| crystal | space group | case | functional | remark | static dielectric constant | lab value |
|---|---|---|---|---|---|---|
| ordered CsNaSe0.5Te0.5 | P4mm | - | DFT (PBEsol) | - | 9.2 | - |
| CuNaC2 | P4/mmm | +0.5% uniaxial strain along [100] | r2SCAN meta-GGA | doubtful | 6.5 | - |
| BeRbK3As2 | R3m | on the lattice of K3RbBeP2 | DFT (PBEsol) | doubtful | 7.9 | - |
| SnTiO4 | I-4m2 | - | r2SCAN+D3(BJ)-ATM | - | 47.2 | - |
| Be5HgS3Se3 | P3m1 | - | r2SCAN meta-GGA | - | 9.7 | - |
| polar orthorhombic ZrO2 | - | - | DFT (PBEsol) | - | 26.2 | ZrO2 (phase not stated): static permittivity = 25 (gate dielectric) |
| ilmenite-type ZnGeO3 | R-3 | - | r2SCAN meta-GGA | - | 14.1 | - |
| CoPS | P2_13 | - | r2SCAN meta-GGA | - | 20.6 | - |
| MgAl4As4Se | R3m | on the lattice of CdAl4As4Se | DFT (PBEsol) | - | 11.1 | - |
| CsRbAl2S4 | C2 | -3% uniaxial strain along [010], other dimensions held | r2SCAN meta-GGA | - | 7.1 | - |
| KInCl3 | R3 | +1% biaxial strain in the (0001) plane | DFT (PBEsol) | - | 10.3 | - |
| MgBaCO3F2 | P6_3/m | - | DFT (PBEsol) | - | 12.0 | - |
| Al2WO6 | P-31m | - | r2SCAN+D3(BJ)-ATM | - | 23.7 | - |
| Li2ThSr2Se5 | C2/m | on the lattice of Sr2ThLi2S5 | r2SCAN meta-GGA | - | 13.1 | - |
| KSbF6 | R-3 | - | DFT (PBEsol) | doubtful: two programs disagree under PBEsol | 7.9 | - |
| Cs2TeS2 | Cmc2_1 | - | r2SCAN meta-GGA | - | 8.1 | - |
| CsCl2 | I4/mmm | - | AM05 | - | 10.3 | - |
| ordered BaTe0.25Se0.75 | R-3m | - | r2SCAN meta-GGA | - | 12.2 | - |
| BiHgNaF6 | P3 | - | DFT (PBEsol) | - | 21.6 | - |
| vacancy-ordered double perovskite SnRb2Cl6 | - | - | DFT (PBEsol) | - | 7.8 | - |
| CsClF2 | C2/m | - | r2SCAN meta-GGA | - | 5.3 | - |
| MgK2H3F | Immm | at 1.5 GPa | r2SCAN meta-GGA | - | 6.4 | - |
| Sr2BaSb2 | P-3m1 | - | DFT (PBEsol) | doubtful | 18.2 | - |
| Ba2CaPb3S6 | C2/m | - | DFT (PBEsol) | - | 30.2 | - |